[rev-vdW-DF2] Au_5 supported on CH3-passivated Si(111), every top-layer Si atom capped by a single CH3, most stable cluster geometry obtained, surface reaction not included (remark: the same calculation in r2SCAN+rVV10 missed its lab check; may include a change of the surface itself; a larger cell may hold a lower, longer shape): E_b/n relative to isolated adatoms (positive = attractive) = 1.46 eV, adatom detachment energy (one atom, final state an isolated adatom) = 1.83 eV